Simulation summary

Formula, Symmetry, Theory, Remark, Result
NbWMo₂, "P4/mmm, #123", PBEsol, without LO-TO splitting, highest zone-center phonon frequency 273 cm⁻¹
TiVNi₂Si₄, "P4/mmm, #123", HSE06, -, net magnetic moment 0.2 μB per atom